Experimentally, ZnS (phase not stated) has a band gap of 3.8 eV (298 K). When 15R-ZnS (R3m) is calculated with r²SCAN+D3(BJ), the theoretical VBM–CBM gap is 2.7 eV.
When C10H15N3O8 (P1) (pressure: 4 GPa) is calculated with DD-RSH-CAM, the theoretical VBM–CBM gap is 7.6 eV.
When La2PtAs2 (P6_3/mmc) (-3% isotropic strain within the (0001) plane) is calculated with N12, the theoretical VBM–CBM gap is 0.0 eV.
In the lab, unstrained YCuO2 (phase not stated) shows an optical gap of 3.5 eV. When 2H-YCuO2 (P6_3/mmc) (+1.2% isotropic strain within the (10-10) plane) is calculated with DD-RSH-CAM, the theoretical VBM–CBM gap is 4.9 eV.
When ordered In0.2Al0.8As0.2Sb0.8 (Imm2) is calculated with DFT-HSE06, the theoretical VBM–CBM gap is 1.6 eV.
We ran GW (G0W0 from PBE) on ordered Al0.5Ga0.5N (P3m1) and found that its theoretical VBM–CBM gap is 4.3 eV.
When U2RhCd8 (P4/mmm) is calculated with PBEsol+SOC, the theoretical VBM–CBM gap is 0.0 eV.
We ran DFT (LDA) on Rh8Ag (I4/mmm) and found that its theoretical VBM–CBM gap is 0.0 eV.
When SrAcFeO4 (I4mm) (moments aligned in the same direction) is calculated with N12, the theoretical VBM–CBM gap is 0.0 eV.
We ran DFT-HSE06 on FePd3Ag (Cmcm) and found that its theoretical VBM–CBM gap is 0.0 eV.
When BeCdHg4Zn2Te8 (Cm) (at 1 GPa) is calculated with rSCAN, the theoretical VBM–CBM gap is 0.4 eV.
When CaPd3B (Pm-3m) is calculated with EV93, the theoretical VBM–CBM gap is 0.0 eV.
We ran DFT-PBEsol on Mg5CuNi2O8 (P4/mmm) and found that its theoretical VBM–CBM gap is 0.0 eV.
We ran EV93 on Cd3Hg4Se2Te5 (R3m) and found that its theoretical VBM–CBM gap is 0.0 eV.
We ran DFT-HSE06 on ordered CdGeP0.5As1.5 (C2) (with the lattice vectors of Hg2Ge2PAs3) and found that its theoretical VBM–CBM gap is 0.7 eV.
We ran TASK on AgInP2SeS5 (P1) and found that its theoretical VBM–CBM gap is 2.1 eV.